Computed values

Hf3TaFe4 [P4/mmm] by HSE06 -> magnetization M 0.17 μB per atom
monoclinic ordered FeI₂.₅Br₀.₅ [Cm], in the unit cell of Ir₂I₅Br by rVV10 -> magnetization M 1.01 μB per atom
rhombohedral Ca₂MnCl₆ [R-3] by HSE06 -> magnetization M 0.56 μB per atom
cubic NbFe₄Rh [F-43m], two-up, two-down spin sequence by PBEsol+SOC -> magnetization M 0.00 μB per atom